crystal, symmetry, functional, remark, enthalpy of formation [eV/atom]
Ba2Pt2SnSbGe4, Amm2, PET-OMAD-S (machine-learned potential), -, -0.68
trigonal In₂GaSb₃, P3m1, HSE06 hybrid DFT, -, -0.21
rhombohedral Hg₃CdSe₂Te₂, R3m, r²SCAN+D4, -, -0.31
LaCuSb, I41md, MS-PBEl, -, -0.85
rhombohedral B₆C, R3̄m, r2SCAN meta-GGA, -, -0.06
orthorhombic Hg₂Al, Cmmm, optB86b-vdW, doubtful: it includes the strain energy of another functional's geometry, 0.14
tetragonal TaCu, P4/nmm, DFT-LDA, -, 0.16
monoclinic AgAuCl₄, C2/c, SevenNet-0+D3(BJ) (machine-learned potential), -, -0.48
tetragonal LaCuOTe, P4/nmm, HSE06 hybrid DFT, -, -2.08
orthorhombic Sc₂InAlN₄, Cmmm, r2SCAN meta-GGA, -, -1.35
rhombohedral Hg₅STe₄, R3m, MS-B86bl, doubtful: it includes the strain energy of another functional's geometry, -0.17
orthorhombic HfSH₂, Pmn2₁, TPSS, doubtful: it includes the strain energy of another functional's geometry, -0.93
rhombohedral BaRhZn₂, R3m, HSE06 hybrid DFT, doubtful: it includes the strain energy of another functional's geometry, -0.40
Ta2MoCo, P4/mmm, r2SCAN meta-GGA, -, -0.09
monoclinic Hg₂Zn₂SeS₃, C2, r²SCAN+D3(BJ)-ATM, -, -0.61
rhombohedral SrMgCuGa, R3m, rVV10, -, -0.19